Calculated properties

According to r2SCAN shifted to the HSE06 gap, Na6IrO6 (space group R-3) has an ordinary refractive index at 589 nm of 2.36 and a refractive index n in the crystallographic c direction at λ = 589 nm of 2.33. At the DFT (r2SCAN) level, Al1 Pd1 Si1 (space group F-43m, cubic) shows an unscreened Drude ħω_p of 7.45 eV, a lowest plasmon excitation energy of 17.10 eV, a LSPR quality factor −ε′/ε″ (λ = 633 nm) of 0.94, a total solar absorptance of an opaque surface of 33 %, a luminous transmittance of a 10 nm thick film of 67 % and an average imaginary part of the interband relative permittivity (800–2500 nm) of 5.2. According to hybrid DFT (HSE06), Cu2 K1 Sb2 Y1 (space group P-3m1, trigonal) has a calculated VBM–CBM gap of 0.00 eV. At the r2SCAN+U level, Np1 O4 Pa1 (space group R-3m, rhombohedral) shows a 6d orbital population per Pa atom (occupied states) of 1.5, a centre of gravity of the occupied Pa 6d states with respect to the top of the valence band of -6.07 eV, a 5f orbital population per Pa atom (occupied states) of 1.5, a centre of gravity of the occupied Pa 5f states with respect to the top of the valence band of -4.41 eV, a 6d orbital population per Np atom (occupied states) of 1.1 and a centre of gravity of the occupied Np 6d states with respect to the top of the valence band of -5.43 eV. According to DFT (r2SCAN), Ba1 Mn1 S3 (space group Pnma, orthorhombic) has a Ba-site Vzz of 8.13 ×10²¹ V/m², a η of the EFG at Ba of 0.15, a Ba NQCC (absolute value) of 46.4 MHz, a Ba NQR frequency ν_NQR (highest line) of 23.3 MHz, a Mn-site Vzz of -1.05 ×10²¹ V/m² and a η of the EFG at Mn of 0.17. According to r2SCAN shifted to the HSE06 gap, H8 Li6 Ni1 (space group Fm-3m, cubic) has an optical absorption coefficient for vertical transitions at a wavelength of 589 nm of 0.056 per μm and a η_max of an ideal 0.5 μm thick solar cell (direct transitions only) of 11.3 %. At the DFT (r2SCAN) level, Cs4 F10 Pb3 (space group I4/mmm, tetragonal) shows an energy separation ΔE to the next valence band of 0.39 eV. At the DFT (r2SCAN) level, Ca7 Cu1 O12 Pt2 (space group C2, monoclinic) shows a hole effective mass along b of 3.0 mₑ, a hole effective mass at 43° from the c* axis of 3.9 mₑ and an effective mass of holes at 43° to the a-axis of 4.8 mₑ. According to r2SCAN+rVV10 shifted to the HSE06 gap, MnSn2Se3 (space group Pnma) has a n (E ∥ a, λ = 589 nm) of 4.68, a refractive index at 589 nm for light polarized along b of 4.38 and a refractive index n in the crystallographic c direction at λ = 589 nm of 3.82. According to DFT (r2SCAN), N1 Sn1 Zr2 (space group R-3m, rhombohedral) has a Zr-site Vzz of 1.15 ×10²¹ V/m², a η of the EFG at Zr of 0.00, a Zr NQCC (absolute value) of 4.90 MHz, a Zr NQR frequency ν_NQR (highest line) of 1.47 MHz, a Sn-site Vzz of -29.6 ×10²¹ V/m² and a η of the EFG at Sn of 0.00. According to DFT (r2SCAN), Au2 In2 Mg5 Pd1 (space group P4/mbm, tetragonal) has an In NQCC (absolute value) of 106 MHz and an In NQR frequency ν_NQR (highest line) of 16.9 MHz. According to r2SCAN+U+rVV10, CoRe2O8·4H2O (space group P-1, triclinic) has a closest O–H contact distance of 0.98 angstrom, a closest Re–O contact distance of 1.72 angstrom and a closest Co–O contact distance of 2.06 angstrom. According to r2SCAN+U, Cu1 O8 P2 Sr1 Zn1 (space group P-1, triclinic) has a 2p orbital population per O atom (occupied states) of 5.1 and a centre of gravity of the occupied O 2p states with respect to the top of the valence band of -2.91 eV. At the DFT (r2SCAN) level, Ba1 Ca1 Zn1 (space group I4mm, tetragonal) shows a closest Ca–Zn contact distance of 3.18 angstrom and a closest Ba–Zn contact distance of 3.49 angstrom. At the DFT (r2SCAN) level, La2Pt7Al12 (space group P-6) shows a calculated Eg^SOC of 0.00 eV. According to hybrid DFT (HSE06), Cr1 S3 Y1 (space group Pnma, orthorhombic) has a calculated VBM–CBM gap of 1.16 eV.